First-principles data

W substituting for Co at the coincidence interface of Si-terminated CoSi$_{2}$(111) with Ta-terminated WC-type TaN(0001) (most stable site, solute coverage 1 atom per 0.86 nm², 7:12 coincidence cell, 10.9° rotation, TaN strained -2.2% and -2.2%) was studied in r2SCAN meta-GGA (remark: an idealized interface, with no sites tried inside the TaN), where its shortest W-Si distance from the solute equals 2.46 Å, its shortest W-Ta distance from the solute equals 2.74 Å, its shortest W-Co distance from the solute equals 3.20 Å, its Bader charge of the W solute equals -0.01 e and its Voronoi volume of the W solute equals 14.8 Å³.